First-principles data

Within HSE, the Hf2N3Sc2(001) surface (C2/m) (10.8 Å thick film) is found to have a calculated band-gap energy of 0.00 eV.